Computed values

optB86b-vdW gives cubic MoP2 (space group #205) (remark: doubtful: it includes the strain energy of another functional's geometry) a relative energy vs. the Cmc21 polymorph of 793.1 meV/atom.
hybrid DFT (HSE06) gives SiSe (space group F-43m) (remark: doubtful: it includes the strain energy of another functional's geometry) a relative energy vs. the Cmc21 polymorph of 882.2 meV/atom.